## KO2Cl (space group Cmcm)
vdW-DF2 results
elastic-constant Debye temperature TD: 258.1 K

## HgBa5 (space group C2/m)
r²SCAN results
elastic-constant Debye temperature TD: 107.1 K

## MnHf2 (space group I4/mmm), fixed Ta2Mn cell
HSE results
elastic-constant Debye temperature TD: 343.5 K

## CuZr3As (space group Cmcm)
GGA-PBEsol results
elastic-constant Debye temperature TD: 288.2 K

## LaY2O4 (space group Cmcm)
GGA-PBEsol results
elastic-constant Debye temperature TD: 468.3 K

## TiCr2CdO6 (space group R3)
GGA-PBEsol results
elastic-constant Debye temperature TD: 564.2 K

## DyFe3B2 (space group P6/mmm)
GGA-PBEsol results
elastic-constant Debye temperature TD: 429.3 K

## SrC2-II (space group C2/c)
r²SCAN results
elastic-constant Debye temperature TD: 279.5 K